Simulation summary

crystal  symmetry  case  functional  remark  Si-29 contact hyperfine constant [MHz]  ²⁹Si anisotropic HFCC A_aniso (A∥ = A_iso + 2A_aniso) [MHz]
α-quartz SiO2  -  B_Si-B_Si complex, charge -1, spin 1/2, about C1 symmetry, nucleus: Si with 4 O at 1.59 to 1.63 Å, 3.42 Å from the atom with the most spin  DFT-HSE06  the isotropic part lacks core polarization  2.61  -0.38
Si  -  point defect Os_i, charge -1, spin 1/2, about D2d symmetry, nucleus: Si with 4 Si at 2.35 to 2.38 Å and 1 Os at 2.70 Å, 2.7 Å from the atom with the most spin, mean of 4 alike  r²SCAN on HSE06 geometries  rough, as it's sensitive to the k-mesh; the isotropic part lacks core polarization  12.8  0.65
Si2N2O  Cmc21  point defect N_O, charge 0, spin 1/2, about Cs symmetry, nucleus: Si with 1 O at 1.62 Å and 3 N at 1.72 Å, 4.17 Å from the atom with the most spin, mean of 2 alike  DFT-HSE06  the isotropic part lacks core polarization  -4.50  -0.64
hafnon (HfSiO4)  -  point defect V_Si, charge 0, spin 1, about C1 symmetry, nucleus: Si with 4 O at 1.62 to 1.64 Å, 3.08 Å from the atom with the most spin  DD-PBE0 on HSE06 geometries  a lower, rearranged state exists; the state is in doubt; the isotropic part lacks core polarization  0.39  -0.41